Al4Ag (space group #87)
functional: r2SCAN
ΔE_f: 0.05 eV per atom

Sn3K6As5 (space group #59)
functional: r2SCAN+rVV10
ΔE_f: -0.57 eV per atom

C12H10O4S2 (space group #2)
functional: r2SCAN+rVV10
ΔE_f: -0.26 eV per atom

CsCmS4 (space group #125)
functional: r2SCAN+rVV10
ΔE_f: -1.41 eV per atom

GaScMgCl6 (space group #163)
functional: r2SCAN+rVV10
ΔE_f: -2.02 eV per atom

MnRb3Cl7 (space group #127)
functional: r2SCAN+U+rVV10
ΔE_f: -1.73 eV per atom

Pt8Rh (space group #139)
functional: r2SCAN
ΔE_f: -0.01 eV per atom

NiVB3 (space group #63)
functional: r2SCAN
ΔE_f: -0.57 eV per atom

OsLi5O5 (space group #12)
functional: r2SCAN
ΔE_f: -1.86 eV per atom

In2GeSe (space group #122)
functional: r2SCAN+rVV10
ΔE_f: -0.31 eV per atom

MnAg2K3Cl9 (space group #164)
functional: r2SCAN+U+rVV10
ΔE_f: -1.46 eV per atom

Zn11PdBa (space group #12)
functional: r2SCAN
ΔE_f: -0.19 eV per atom